DFT results

single Ru adatom on Cu(100) with Ag in a quarter of its top layer / transition-state theory on PBEsol with r2SCAN+rVV10's prefactor (remark: not checked against measurements; the adatom is metastable, as it's lower once it enters or rearranges the surface; the added element's arrangement is assumed; the prefactor is assumed, and may be tenfold off) / exchange rate per path with a surface atom at 25 °C: 1.9e+07 s⁻¹ / exchange rate per path with a surface atom at 100 °C: 2.2e+08 s⁻¹ / exchange rate per path with a surface atom at 250 °C: 3.8e+09 s⁻¹ / exchange rate per path with a surface atom at 400 °C: 1.8e+10 s⁻¹
single Cu adatom on Mo(110) with Si in a quarter of its top layer / transition-state theory on PBEsol with r2SCAN+rVV10's prefactor (remark: not checked against measurements; the added element's arrangement is assumed; the prefactor is assumed, and may be tenfold off) / exchange rate per path with a surface atom at 25 °C: 0.030 s⁻¹ / exchange rate per path with a surface atom at 100 °C: 19 s⁻¹ / exchange rate per path with a surface atom at 250 °C: 31000 s⁻¹ / exchange rate per path with a surface atom at 400 °C: 1.8e+06 s⁻¹
W adatom on W(100) / transition-state theory on PBEsol with r2SCAN+rVV10's prefactor (remark: the same calculation in r2SCAN+rVV10 missed its lab check on barriers; probably depends on the cell's size; the prefactor is assumed, and may be tenfold off) / exchange rate per path with a surface atom at 25 °C: 2.9e-22 s⁻¹ / exchange rate per path with a surface atom at 100 °C: 1.9e-15 s⁻¹ / exchange rate per path with a surface atom at 250 °C: 1.2e-07 s⁻¹ / exchange rate per path with a surface atom at 400 °C: 0.0024 s⁻¹